- RbF·H2O (space group Cmce): a learned potential, harmonic, on a structure that the potential relaxed and DFT didn't frequency of the softest zone-centre optic mode with a machine-learning interatomic potential (negative when imaginary) -41 cm-1, highest Γ-point phonon frequency without LO-TO splitting (machine-learning potential) 3515 cm-1, lowest phonon frequency at cell-doubling wavevectors from a machine-learning potential (negative if imaginary) -42 cm-1, frequency of the most unstable phonon mode with a machine-learned interatomic potential (negative, or 0 if all modes are stable) -42 cm-1, maximum phonon frequency (machine-learning potential) 3576 cm-1
- orthorhombic As1 C1 Ta3 (space group Cmcm): DFT (PBE) magnetic moment 0.00 μ_B/atom